DFT results

At the DFT (LDA) level, the (111) face of NaTl-type LiZn (14.0 Å thick film) shows a density of electronic states g(E) within roughly 0.2 eV on either side of the Fermi level of 0.407 states/eV per atom.